Simulation summary

[r2SCAN+rVV10] Rh_3 cluster on the clean ZrN(100) surface, unreacted with the surface (remark: this method missed its lab check; the program warned about an electronic state): energy of the heaped or upright form less the flat-lying form = 0.90 eV
[RPBE] W_5 adsorbed on NH-for-N substituted TiN(111) (the next N layer fully replaced by NH), unreacted with the surface (remark: the same calculation in r2SCAN+rVV10 missed its lab check; rests on an intact structure that is metastable against reacting with the surface; an idealized termination): energy of the heaped or upright form less the flat-lying form = -4.83 eV
[rev-vdW-DF2] Au cluster of 3 atoms on the Si(111) surface, each top Si site bearing a single CH3, unreacted with the surface (remark: the same calculation in r2SCAN+rVV10 missed its lab check; may include a change of the surface itself): energy of the heaped or upright form less the flat-lying form = 0.24 eV
[DFT (PBEsol)] cluster of 2 platinum atoms on a bare (10-10)-oriented wurtzite ZnO substrate, unreacted with the surface (remark: the same calculation in r2SCAN+rVV10 missed its lab check): energy of the heaped or upright form less the flat-lying form = 0.91 eV
[r2SCAN+rVV10] 5-atom Mo nanocluster on Ru(0001) with O occupying 25% of the hcp hollows in a (2×2) superstructure, unreacted with the surface (remark: this method missed its lab check; a larger cell may hold a lower, longer shape; rests on an intact structure that is metastable against reacting with the surface; the slab's magnetism may be an artefact; the flat form may be barely stable, or a saddle): energy of the heaped or upright form less the flat-lying form = -1.13 eV
[DFT (PBEsol)] Ti_6 cluster on the clean TaC(100) surface, unreacted with the surface (remark: the same calculation in r2SCAN+rVV10 missed its lab check; its magnetic state differs between methods): energy of the heaped or upright form less the flat-lying form = 0.73 eV
[RPBE] Rh_2/β-Mo2N(001) (bare surface), unreacted with the surface (remark: the same calculation in r2SCAN+rVV10 missed its lab check; rests on an intact structure that is metastable against reacting with the surface): energy of the heaped or upright form less the flat-lying form = 1.71 eV
[rev-vdW-DF2] Sn_5 on clean α-Al2O3(0001), unreacted with the surface (remark: the same calculation in r2SCAN+rVV10 missed its lab check; the flat form isn't level): energy of the heaped or upright form less the flat-lying form = 0.09 eV
[r2SCAN+rVV10] Ag_3 cluster on the clean TiC(100) surface, unreacted with the surface (remark: this method missed its lab check): energy of the heaped or upright form less the flat-lying form = 0.06 eV
[r2SCAN+rVV10] Re_5 cluster on 1L-WSe2, unreacted with the surface (remark: this method missed its lab check): energy of the heaped or upright form less the flat-lying form = -2.02 eV
[HSE06+D3(BJ)//r2SCAN+rVV10] Sn_6 cluster on 1L-MoS2, unreacted with the surface (remark: the same calculation in r2SCAN+rVV10 missed its lab check): energy of the heaped or upright form less the flat-lying form = -0.79 eV
[r2SCAN+rVV10] Au_2/β-Si3N4(0001) (bare surface), unreacted with the surface (remark: this method missed its lab check; the surface is metastable, as it has a lower form; the flat form isn't level): energy of the heaped or upright form less the flat-lying form = 0.82 eV
[RPBE] supported Ti_6 cluster on bare c-TaN(100) with a distorted substrate, unreacted with the surface (remark: the same calculation in r2SCAN+rVV10 missed its lab check; a larger cell may hold a lower, longer shape; rests on an intact structure that is metastable against reacting with the surface; a soft, vacancy-free slab, unlike the real crystal): energy of the heaped or upright form less the flat-lying form = 0.89 eV
[r2SCAN+rVV10] Mo_6 cluster supported on bare rutile TiO2(110), unreacted with the surface (remark: this method missed its lab check; the program warned about an electronic state; depends on the slab's thickness): energy of the heaped or upright form less the flat-lying form = -1.30 eV
[rev-vdW-DF2] a 4-atom Ru cluster on bare monoclinic ZrO2(-111), unreacted with the surface (remark: the same calculation in r2SCAN+rVV10 missed its lab check): energy of the heaped or upright form less the flat-lying form = 0.12 eV
[HSE06+D3(BJ)//r2SCAN+rVV10] Ag_2 on the α-cristobalite SiO2(101) surface, surface F concentration 4.9 nm⁻², unreacted with the surface (remark: the same calculation in r2SCAN+rVV10 missed its lab check): energy of the heaped or upright form less the flat-lying form = 0.01 eV
[r2SCAN+rVV10] titanium cluster containing 5 atoms, supported on copper(100), unreacted with the surface (remark: this method missed its lab check): energy of the heaped or upright form less the flat-lying form = 0.40 eV
[DFT (PBEsol)] 6-atom Al nanocluster on ML h-BN, unreacted with the surface (remark: the same calculation in r2SCAN+rVV10 missed its lab check): energy of the heaped or upright form less the flat-lying form = -0.92 eV
[RPBE] a 5-atom Rh cluster on W(110), unreacted with the surface (remark: the same calculation in r2SCAN+rVV10 missed its lab check): energy of the heaped or upright form less the flat-lying form = 3.19 eV
[rev-vdW-DF2] Sb_3 cluster on the clean AlN(10-10) surface, unreacted with the surface (remark: the same calculation in r2SCAN+rVV10 missed its lab check): energy of the heaped or upright form less the flat-lying form = 1.32 eV
[r2SCAN+rVV10] Cu_6 cluster on 1L-WS2, unreacted with the surface (remark: this method missed its lab check; the flat form isn't level): energy of the heaped or upright form less the flat-lying form = -0.25 eV
[RPBE] molybdenum cluster containing 6 atoms, supported on cobalt(0001), unreacted with the surface (remark: the same calculation in r2SCAN+rVV10 missed its lab check; a larger cell may hold a lower, longer shape; rests on an intact structure that is metastable against reacting with the surface): energy of the heaped or upright form less the flat-lying form = 0.48 eV
[DFT (PBEsol)] a 6-atom Cu cluster on bare hexagonal La2O3(0001), unreacted with the surface (remark: the same calculation in r2SCAN+rVV10 missed its lab check): energy of the heaped or upright form less the flat-lying form = 0.07 eV
[DFT (PBEsol)] cluster of 6 Ti atoms on adsorbate-free tetragonal W2N(001) isostructural with β-Mo2N, unreacted with the surface (remark: the same calculation in r2SCAN+rVV10 missed its lab check; a larger cell may hold a lower, longer shape; rests on an intact structure that is metastable against reacting with the surface; the surface is metastable, as it has a lower form): energy of the heaped or upright form less the flat-lying form = 1.17 eV
[RPBE] molybdenum cluster containing 6 atoms, supported on platinum(111), unreacted with the surface (remark: the same calculation in r2SCAN+rVV10 missed its lab check; rests on an intact structure that is metastable against reacting with the surface): energy of the heaped or upright form less the flat-lying form = 0.33 eV
[DFT (PBEsol)] iridium cluster containing 2 atoms, supported on tantalum(110), unreacted with the surface (remark: the same calculation in r2SCAN+rVV10 missed its lab check): energy of the heaped or upright form less the flat-lying form = 5.36 eV
[RPBE] 4-atom W cluster on bare WC(0001), ending in W, unreacted with the surface (remark: the same calculation in r2SCAN+rVV10 missed its lab check): energy of the heaped or upright form less the flat-lying form = 1.46 eV
[r2SCAN+rVV10] a 5-atom Rh cluster on bare GaN(10-10), unreacted with the surface (remark: this method missed its lab check; a larger cell may hold a lower, longer shape): energy of the heaped or upright form less the flat-lying form = 0.21 eV
[r2SCAN+rVV10] copper cluster containing 5 atoms, supported on iridium(111), unreacted with the surface (remark: this method missed its lab check): energy of the heaped or upright form less the flat-lying form = 0.92 eV
[r2SCAN+rVV10] a 4-atom Mo cluster on bare NiAl(110), unreacted with the surface (remark: this method missed its lab check): energy of the heaped or upright form less the flat-lying form = 1.77 eV